rhombohedral magnesium aluminum nitride (MgAl2N2) [R-3m, #166], (11-20) facet, 9.1 Å slab / DFT (PBE) / mean distance to the nearest neighbour: 1.939 Å / distance between the film's outermost nuclei: 7.511 Å / shortest distance between two atoms: 1.816 Å
Co2Cu3 [Immm], (001) surface, 18.9 Å film / DFT (PBEsol) / mean distance to the nearest neighbour: 2.433 Å / distance between the film's outermost nuclei: 17.51 Å / shortest distance between two atoms: 2.410 Å
orthorhombic ZrTiN2Cl2 [Pmm2, #25], sheet, 3-layer stack / PBE+D3(BJ) / mean distance to the nearest neighbour: 2.210 Å / height between the outermost atoms: 21.34 Å / mean spacing of the layers: 7.941 Å
monoclinic Bi2Sb2Se3Te3 [Pm, #6], sheet, layer number N = 1 / PBE+D3(BJ) / mean distance to the nearest neighbour: 2.893 Å / height between the outermost atoms: 7.461 Å / lattice constant a: 4.177 Å / lattice constant b: 7.240 Å
CsCl-type CsI [Pm-3m], (110) surface, 9.9 Å film / DFT (PBE) / mean distance to the nearest neighbour: 4.002 Å / distance between the film's outermost nuclei: 6.574 Å / shortest distance between two atoms: 3.971 Å
PtAu [P-6m2], (11-20) surface, 9.7 Å film / r2SCAN meta-GGA / mean distance to the nearest neighbour: 2.699 Å / distance between the film's outermost nuclei: 8.649 Å / shortest distance between two atoms: 2.620 Å
orthorhombic TiGeO4(100) surface [Cmmm, #65], 9.6 Å slab / DFT (PBEsol) / mean distance to the nearest neighbour: 1.858 Å / distance between the film's outermost nuclei: 8.787 Å / shortest distance between two atoms: 1.810 Å
orthorhombic vanadium tungsten nitride (VWN2) [Imm2, #44], (100) facet, 7.1 Å slab / DFT (PBE) / mean distance to the nearest neighbour: 2.056 Å / distance between the film's outermost nuclei: 5.470 Å / shortest distance between two atoms: 1.978 Å
rhombohedral titanium nickel silicide (TiNiSi4) [R-3m, #166], (11-20) facet, 9.1 Å slab / DFT (PBEsol) / mean distance to the nearest neighbour: 2.326 Å / distance between the film's outermost nuclei: 7.381 Å / shortest distance between two atoms: 2.255 Å
2H beta-GaSe, sheet, 2-layer stack / r²SCAN+D3(BJ) / mean distance to the nearest neighbour: 2.444 Å / height between the outermost atoms: 12.79 Å / mean spacing of the layers: 8.041 Å
monoclinic hafnium titanium selenide (Hf2TiSe6) [C2/m, #12], sheet, layer number N = 1 / r²SCAN+D3(BJ) / mean distance to the nearest neighbour: 2.608 Å / height between the outermost atoms: 3.156 Å / lattice constant a: 3.692 Å / lattice constant b: 19.16 Å
rhombohedral titanium tantalum silicide (TiTaSi2) [R-3m, #166], (11-20) facet, 7.2 Å slab / DFT (PBE) / mean distance to the nearest neighbour: 2.514 Å / distance between the film's outermost nuclei: 5.942 Å / shortest distance between two atoms: 2.452 Å
tetragonal Au(100) surface [I4/mmm, #139], 5.1 Å slab / DFT-LDA / mean distance to the nearest neighbour: 2.763 Å / distance between the film's outermost nuclei: 3.271 Å / shortest distance between two atoms: 2.763 Å
orthorhombic TaWMo intermetallic [Fmm2, #42], (010) facet, 4.6 Å slab / DFT (PBE) / mean distance to the nearest neighbour: 2.621 Å / distance between the film's outermost nuclei: 2.337 Å / shortest distance between two atoms: 2.550 Å
fergusonite LuTaO4(010) surface [C2/c, #15], 16.3 Å slab / DFT (PBE) / mean distance to the nearest neighbour: 1.950 Å / distance between the film's outermost nuclei: 15.58 Å / shortest distance between two atoms: 1.870 Å
WTiMo2Te8 [Pm], sheet, 2 layers / PBE+D3(BJ) / mean distance to the nearest neighbour: 2.734 Å / height between the outermost atoms: 23.81 Å / mean spacing of the layers: 13.15 Å